Calculated properties

crystal	space group	method	result
H5P3O10	No. 1	r²SCAN+rVV10	magnetization M 0.0 μ_B/atom
Tl4ZrO4	I-4	HSE06	calculated smallest valence-to-conduction band separation at the same k-point 2.83 eV